{"compound": "TlC2O2", "space_group": "C2/m", "method": "HSE06, on the structure from r2SCAN, of the electrons alone, at long wavelengths", "HSE06 birefringence": 0.338, "n_HSE06": 1.754}